Simulation summary

Calculations on intermetallic Pd5AuCu8 in Amm2 with DFT-LDA yield a DOS near E_F (about ±0.4 eV) of 0.417 states/eV per atom.